Computed values

- SiCl4 adsorbed on Si-terminated NbSi2(10-12) precovered with 5.2 I per nm², A = 1.53 nm²: RPBE//rev-vdW-DF2 (remark: the same calculation in rev-vdW-DF2 missed its lab check on clean surfaces) ΔE_ads (negative for stable adsorption) 0.29 eV, adsorption energy penalty vs. the clean surface (positive = weaker binding) 0.07 eV
- reaction of Ru(CH3CH(CH2)CH3)Cl(CO)3* with H* to form RuCl(CO)3* and CH3CH(CH3)CH3* on Al/Ru-terminated RuAl(110): rev-vdW-DF2 (remark: a much lower path may exist) length of the breaking Ru-C bond in the transition state 2.34 Å, C-H bond length in the transition state (forming bond) 1.61 Å, magnitude of the TS imaginary frequency with the slab atoms held fixed 794 cm⁻¹, net atomic Bader charges summed over the adsorbate in the transition state -1.94 e, ΔE_ZPE‡ for the forward reaction -0.05 eV
- a regular Si-N bond near the interface of nitrided SiO2 on Si0.75Ge0.25(110) strained to Si, 0.2 Å into the amorphous SiO2 from interface 1, total charge 0, reaction: Si-N + H2 → Si-H + H-N: HISS + transition-state theory with a kT/h prefactor (remark: one path at one site in one model; may include a change elsewhere in the stack; not checked against measurements) log₁₀ of the forward reaction rate (s⁻¹) including zero-point energy at 125 °C -1.9, log₁₀ of the forward reaction rate (s⁻¹) including zero-point energy at 400 °C 4.4, decadic logarithm of the ZPVE-corrected rate constant of the reverse reaction in s⁻¹ at 125 °C -12.1, decadic logarithm of the ZPVE-corrected rate constant of the reverse reaction in s⁻¹ at 400 °C -1.7
- non-crystalline In-Ga oxide of metal composition In:Ga = 1:5, Ga atom (bonded to 4 O at 1.79 to 1.91 Å) (the lower in coupling of 2 such), no defects, quench #4: LAK on r2SCAN geometries (remark: such values missed their lab check; a learned potential made the glass) ⁷¹Ga quadrupolar coupling constant C_Q 20.4 MHz
- non-crystalline Nb2O5, reaction Nb-O + CH3OH → Nb-OCH3 + H-O of one molecule with one Nb-O bond, encounter complex at a reactive Nb–O bond of 1.8 Å, one chosen for a low product, attacked Nb bound to 5 O, leaving O bound to 2 Nb, angle 142° to the bond: r2SCAN+rVV10 (remark: a learned potential made the glass; other bonds change too) net Bader charge of the niobium atom under attack 2.86 e, Bader charge of the leaving oxygen -1.11 e, Bader charge of the molecule-derived O -1.25 e, net atomic charge of the transferred H from Bader analysis 0.67 e
- bare Mo(110), band of the antisymmetric Si-F stretch of F bonded to Mo and Si (one mode per cell) at the reacting site before the step F* + SiF3* → SiF4 (earlier: SiF4 dissociates at its bond to F), 1.1 nm² cell: r2SCAN+rVV10 mean bond distance of the stretching bonds 1.659 Å, longitudinal interatomic force constant (Cartesian IFC) of the bond 18.2 eV/Å²
- non-crystalline In-Ga oxide of metal composition In:Ga = 1:1, O atom (bonded to 2 In and 1 Ga; 2.74 Å from the defect) at interstitial H (charge -1; as H on metal; nearest metals Ga at 1.7 Å, In at 1.8 Å, Ga at 2.7 Å, In at 3.1 Å and Ga at 3.3 Å): HSE06 on r2SCAN geometries (remark: such values missed their lab check; a learned potential made the glass; usually not the lowest form at this charge; includes a lasting rearrangement of the glass) ¹⁷O NMR quadrupolar coupling parameter C_Q 5.63 MHz
- ordered Hf0.5Zr0.5O2 (Pc, #7), Y_Zr-H_i complex, polar orthorhombic phase, Hf and Zr in alternate (001) planes, charge -2, atom: Hf with 1 H at 2.01 Å and 7 O at 2.02 to 2.26 Å, 2.0 Å from the defect: HSE06 ΔSCF on r2SCAN geometries (remark: such values missed their lab check, which had only other elements; the frozen core may make Hf's shifts 10 to 20% too large) Hf 4f core-level shift relative to the perfect crystal -0.60 eV
- amorphous In-Ga-Zn-O (In:Ga:Zn = 1:2:1), O atom (of a hydroxyl; neighbours Ga at 1.90 Å (which has 4 O), In at 2.27 Å (6 O), In at 2.60 Å (6 O); H at 0.973 Å; 0.97 Å from the defect) at interstitial H (charge -1; as a hydroxyl; nearest metals Ga at 2.5 Å, In at 2.7 Å, In at 3.0 Å, Ga at 3.1 Å and Zn at 3.1 Å): LAK ΔSCF on r2SCAN geometries (remark: a learned potential made the glass; it may ionize in a larger cell; metals trap two of the electrons, and in HSE06 such forms are almost never as stable as charge +1; without the cell's charged background, about 0.2 eV higher per unit of positive charge) O 1s XPS binding energy shift vs. the mean over O atoms in the defect-free film 1.99 eV
- MoC (P-6m2, #187), Pd diffusion via vacancies, replacing molybdenum, with a molybdenum-site vacancy as its partner: r²SCAN Bader charge of Pd in the lowest-energy configuration 0.24 e, Pd magnetic moment in the lowest-energy configuration 0 μ_B, defect relaxation volume in the ground state -0.9 Å³, shortest Pd-C distance in the lowest-energy state 2.18 Å
- InN (P63mc) with Se on 6.25% of the N sites (2.0×10²¹ cm⁻³), periodic array of neutral dopants, at the undoped r2SCAN lattice, no spin-orbit coupling: LAK on r2SCAN geometries (remark: not checked against measurements) EF − EC (rigid-band approximation, undoped host at the same electron concentration) 2.016 eV, Fermi-level density of states N(EF) for the same number of electrons in rigid host bands 2.9e+21 per eV per cm³
- α-cristobalite SiO2(101) surface with 4.9 single silanols/nm², etch step (*NH)SiF(CH3)2 + HF(g) → *NH2 + SiF2(CH3)2(g) (HF breaking the last Si-N back bond), in-plane cell area of 1.63 nm²: HSE06-D3(BJ)//r2SCAN+rVV10 (remark: not checked against measurements) E_ads of the reactant (negative if bound) -0.34 eV, E_rxn (non-interacting products minus non-interacting reactants) -0.45 eV, energy change on forming the adsorbed products from the separated reactants -0.94 eV, desorption energy of the gas-phase product 0.49 eV
- amorphous In-Ga-Zn oxide (In:Ga:Zn = 4:1:1), In atom (with a share of the trapped electrons; neighbours O at 2.10, 2.14 and 2.15 Å; nearest metal Zn at 2.63 Å; 2.47 Å from the defect) at interstitial H (charge -1; as a hydroxyl; nearest metals Zn at 2.4 Å, In at 2.5 Å, Zn at 2.7 Å, In at 2.8 Å and In at 3.0 Å): LAK ΔSCF on r2SCAN geometries (remark: not checked against measurements; a learned potential made the glass; it may ionize in a larger cell; metals trap two of the electrons, and in HSE06 such forms are almost never as stable as charge +1; without the cell's charged background, about 0.2 eV higher per unit of positive charge) In 3d XPS binding energy shift vs. the mean over In atoms in the defect-free film -0.69 eV
- N-terminated ε-TaN(10-11) with one Ta atom 3.7 Å below the surface replaced by Cu: rev-vdW-DF2 minimum Cu–Ta interatomic distance 2.79 Å
- pristine Re(0001), ordered monolayer of the carboxylic acid C9H18O2 (R-COOH → RCOO* + ½ H2, R = octyl), Γ = 5.08 molecules nm⁻², 1/cell: BEEF-vdW on rev-vdW-DF2 geometries (remark: not checked against measurements) per-molecule reaction energy ΔEr (from the uncoated surface and gaseous reactant, ΔEr < 0 favorable) -1.65 eV, φ (uncoated substrate) 5.22 eV
- gas-phase transition state leading from Ir(CH2CHCH2)(CO)3 and HI to the oxidative-addition product IrH(CH2CHCH2)I(CO)3, on the singlet surface: ωB97X-D3(BJ) length of the breaking I–H bond 1.71 Å, Mayer bond index of the breaking I···H bond 0.77, r_Ir–I (forming bond) 3.16 Å, Mayer bond order of the developing iridium–iodine bond 0.23, r_Ir–H (forming bond) 1.83 Å, Mayer bond order of the developing iridium–hydrogen bond 0.23